Computed values

PW6B95-D3(BJ)//ωB97X-D3(BJ) run on the gas-phase abstraction SiCl(CH3)3 + GeH3 → Si(CH3)3 + GeH3Cl finished: enthalpy of reaction at 298 K = 81.0 kJ mol⁻¹
RPBE on r2SCAN geometries run on NbAl3 (I4/mmm), Mn atom occupying an Al lattice site (Mn(Al)), lowest of the nonequivalent sites, elemental-reference or zero-vacancy-energy bounds for the rich limits, equilibrium with other compounds disregarded (remark: not checked against measurements) finished: solution energy of Mn under Nb-rich conditions, relative to bulk Mn = 0.28 eV, solution energy of Mn under Al-rich conditions, relative to bulk Mn = 0.83 eV